First-principles data

Li adatom on free-standing O-doped 1H-MoSe$_2$ monolayer (one upper-face Se replaced by O), at the transition state for passing through
functional: r2SCAN+rVV10
shortest Li-O distance: 2.20 Å